[Mn(H₂O)₆]²⁺ complex in water, octahedral, sextet
functional: B3LYP-D4/C-PCM with no outer waters
shortest bond distance between manganese and an aqua ligand: 2.210 angstrom
longest Mn–O(aqua) distance: 2.215 angstrom

[Mn(H₂O)₆]3+ (solvent: water), octahedral, quintet
functional: B3LYP-D4/C-PCM with no outer waters
shortest bond distance between manganese and an aqua ligand: 1.959 angstrom
longest Mn–O(aqua) distance: 2.159 angstrom